Calculated properties

Crystal, Space group, Functional, Remark, Result
V2MoFe, Fm-3m, MACE-MPA-0 (machine-learned potential), -, bulk elastic modulus 273 GPa
Y3NbO7, Cmcm, PBEsol, doubtful, effective mass of electrons 1.97 m₀